We ran r2SCAN on the HfVW (121) surface (Imma) and found that its adsorption energy of whole H2O in r2SCAN is -1.12 eV.
We ran r2SCAN on the Cu₅Sn₂S₇ (22-3) surface (C2) and found that its adsorption energy of whole H2O in r2SCAN is -1.14 eV.
We ran r2SCAN on the (101) surface of AgGa2 (P4/mmm) and found that its adsorption energy of whole H2O in r2SCAN is -0.20 eV.
We ran r2SCAN on the Sc₃AsS (101) surface (Pnma) and found that its adsorption energy of whole H2O in r2SCAN is -1.09 eV.
We ran r2SCAN on the YZr₄N₄ (310) surface (I4/m) and found that its adsorption energy of whole H2O in r2SCAN is -0.67 eV.
When the ScGeSe (001) surface (P4/nmm) is calculated with r2SCAN, the adsorption energy of whole H2O in r2SCAN is -0.54 eV.
We ran r2SCAN on the YCoGe (101) surface (Pnma) and found that its adsorption energy of whole H2O in r2SCAN is -0.89 eV.
We ran r2SCAN on the Mn₄N₃ (001) surface (I4/mmm) and found that its adsorption energy of whole H2O in r2SCAN is -0.49 eV.
When the (10-1) surface of Nd6RhTe5 (C2/m) is calculated with r2SCAN, the adsorption energy of whole H2O in r2SCAN is -0.82 eV.
When the Ni₂HfSi (0001) surface (P6₃/mmc) is calculated with r2SCAN, the adsorption energy of whole H2O in r2SCAN is -1.10 eV.
We ran r2SCAN on the Er₃Co₂Ga₉ (001) surface (Immm) and found that its adsorption energy of whole H2O in r2SCAN is -0.97 eV.
When the V₂Sb (001) surface (I4/mmm) is calculated with r2SCAN, the adsorption energy of whole H2O in r2SCAN is -0.81 eV.
We ran r2SCAN on the ZrIn (101) surface (P4/mmm) and found that its adsorption energy of whole H2O in r2SCAN is -0.80 eV.
We ran r2SCAN on the (110) surface of TiTaRu2 (Fm-3m) and found that its adsorption energy of whole H2O in r2SCAN is -0.99 eV.
When the YFe₄Al₈ (110) surface (I4/mmm) is calculated with r2SCAN, the adsorption energy of whole H2O in r2SCAN is -0.71 eV.
We ran r2SCAN on the NbCo₂B₄ (112) surface (Immm) and found that its adsorption energy of whole H2O in r2SCAN is -0.90 eV.
We ran r2SCAN on the HfTiN₂ (110) surface (P4/mmm) and found that its adsorption energy of whole H2O in r2SCAN is -0.75 eV.
We ran r2SCAN on the shandite-type Pd₃Tl₂S₂ (0001) surface and found that its adsorption energy of whole H2O in r2SCAN is -0.49 eV.
When the Zr₄TaAl₃ (001) surface (I4/mcm) is calculated with r2SCAN, the adsorption energy of whole H2O in r2SCAN is -1.15 eV.
We ran r2SCAN on the LaMg₃Sb₃ (11-23) surface (R-3) and found that its adsorption energy of whole H2O in r2SCAN is -0.87 eV.
We ran r2SCAN on the Ni₆GeSi (112) surface (P4/mmm) and found that its adsorption energy of whole H2O in r2SCAN is -0.45 eV.
When the β-MnNi (110) surface is calculated with r2SCAN, the adsorption energy of whole H2O in r2SCAN is -0.50 eV.
When the Sc₃Cu₂Ga (0001) surface (P-3m1) is calculated with r2SCAN, the adsorption energy of whole H2O in r2SCAN is -0.93 eV.
We ran r2SCAN on the TiFe₆Ge₆ (0001) surface (P6/mmm) and found that its adsorption energy of whole H2O in r2SCAN is -0.28 eV.
We ran r2SCAN on the Nb₃Ir (100) surface (Pm-3n) and found that its adsorption energy of whole H2O in r2SCAN is -0.97 eV.
When the Ti₂CuSb₃ (001) surface (P-4m2) is calculated with r2SCAN, the adsorption energy of whole H2O in r2SCAN is -0.27 eV.
We ran r2SCAN on the HfCoGa (11-21) surface (P-62m) and found that its adsorption energy of whole H2O in r2SCAN is -1.13 eV.
We ran r2SCAN on the Nb₇Ru₆B₈ (12-31) surface (P6/m) and found that its adsorption energy of whole H2O in r2SCAN is -1.03 eV.
We ran r2SCAN on the (100) surface of Nb3C (Pmmn) and found that its adsorption energy of whole H2O in r2SCAN is -0.88 eV.
When the (110) surface of Co19Si8B4 (C2) is calculated with r2SCAN, the adsorption energy of whole H2O in r2SCAN is -0.63 eV.
We ran r2SCAN on the (001) surface of TiTaN (P4/nmm) and found that its adsorption energy of whole H2O in r2SCAN is -0.53 eV.
When the TiGeSb (001) surface (P4/nmm) is calculated with r2SCAN, the adsorption energy of whole H2O in r2SCAN is -0.14 eV.